Simulation summary

## complex of one oxygen vacancy and 2 hydrogen atoms near the a-HfO₂/a-SiO₂ interface, 5.5 Å into the amorphous SiO2 from interface 1
TASK results
remark: one site in one model; one charge is only metastable; the same calculation in HSE06 missed its lab check
(+1/0) charge transition level above the VBM of amorphous HfO₂: -0.26 eV

## an O vacancy near the interface of amorphous HfO2 on amorphous Al2O3, 5.5 Å into the amorphous HfO2 from interface 1, at a site bonded to 3 Hf
r2SCAN results
remark: one site in one model; a metastable level in HSE06; not converged with the cell's size; the same calculation in HSE06 missed its lab check
(+1/0) charge transition level above the VBM of amorphous HfO₂: 3.35 eV